When CdSnSe₂ (space group C2/m) is calculated with HISS, the density of electronic states g(E) within roughly 0.4 eV on either side of the Fermi level is 0.117 states/eV per atom.
When Co₂SnPb₃ (space group Fmm2) is calculated with PBEsol, the density of electronic states g(E) within roughly 0.4 eV on either side of the Fermi level is 0.810 states/eV per atom, the shear modulus (VRH average) is 41.33 GPa, the E_Hill is 108.2 GPa, the highest phonon frequency at q = 0 for the cell used in the calculation is 177.5 1/cm, the Poisson's ratio (Hill) is 0.310 and the vL (polycrystal) is 3.513 km s⁻¹.
When Mg2CdZn3Se6 (space group P3m1) is calculated with LDA, the density of electronic states g(E) within roughly 0.4 eV on either side of the Fermi level is 0.245 states/eV per atom.
We ran r²SCAN on NbNi₂Si₃ (space group Cm) and found that its density of electronic states g(E) within roughly 0.4 eV on either side of the Fermi level is 0.376 states/eV per atom and its highest phonon frequency at q = 0 for the cell used in the calculation is 380.5 1/cm.